{"compound": "orthorhombic intermetallic Fe3Co2Pd(1 0 0) slab", "space_group": "#65", "system": "4.0 Å film", "method": "EAM (force field)", "surface energy [J/m2]": 1.67}